Simulation summary

Within HSE06 hybrid DFT, CsAlO2 (Fd-3m) is found to have a ΔHf of -2.6 eV/atom. Within r2SCAN+rVV10, Ba15CrP48 (P1) is found to have a ΔHf of -0.8 eV/atom. Within r2SCAN+rVV10, tetragonal GaInCuAgTe4 (I-4, No. 82) is found to have a ΔHf of -0.3 eV/atom. orthorhombic Ge4S9 (Pca21, No. 29) was studied in r2SCAN+rVV10, where its ΔHf equals -0.4 eV/atom. Zn4TeS3 (P-43m) was studied in r2SCAN+rVV10, where its ΔHf equals -0.8 eV/atom. Within r2SCAN+rVV10, monoclinic Bi5InHg2 (Cm, No. 8) is found to have a ΔHf of 0.1 eV/atom. Within r2SCAN meta-GGA, Ru5Rh7 (Cmmm) is found to have a ΔHf of 0.0 eV/atom. Within HSE06 hybrid DFT, monoclinic AgInW2O8 (silver indium tungstate) (P2/c, No. 13) is found to have a ΔHf of -1.8 eV/atom. monoclinic Sn5Se2I6 (C2/m, No. 12) was studied in r2SCAN+rVV10, where its ΔHf equals -0.5 eV/atom. tetragonal Nb2ScO6 (P42/mnm, No. 136) was studied in r2SCAN meta-GGA, where its ΔHf equals -3.1 eV/atom. Within HSEsol, orthorhombic V2HfO6 (Pbcn, No. 60) is found to have a ΔHf of -3.0 eV/atom. Within r2SCAN meta-GGA, monoclinic In3Cu4Na2 (C2/m, No. 12) is found to have a ΔHf of 0.1 eV/atom.